Simulation summary

Within r2SCAN+rVV10, a 5-layer stack of BN in Ab Ca Bc Ca Ab stacking (sites lettered from the bottom, anions in capitals) (remark: not checked against measurements) is found to have a conduction band minimum relative to the vacuum above (at M) of -1.079 eV, a share of the conduction band minimum on layer 1 from the bottom of 16 %, a share of the conduction band minimum on layer 2 from the bottom of 22 %, a share of the conduction band minimum on layer 3 from the bottom of 24 %, a share of the conduction band minimum on layer 4 from the bottom of 22 % and a share of the conduction band minimum on layer 5 from the bottom of 16 %.